First-principles data

KMgP (space group P-6m2, hexagonal); r2SCAN; heat of formation: -0.64 eV/atom